compound & space group & system & functional & result \\
\hline
Hf$_{2}$N$_{6}$NbTa$_{3}$ & P-6m2 & - & r²SCAN & DOS within ~0.4 eV of E$_{F}$ 0.262 states/eV per atom \\
S$_{8}$TaW$_{3}$ & Pmm2 & +1% biaxial strain parallel to (010) & PBE+D3(BJ) & DOS within ~0.4 eV of E$_{F}$ 0.215 states/eV per atom; elastic strain energy 3.066 meV per atom; average in-plane stress (tensile positive) 2.810 GPa \\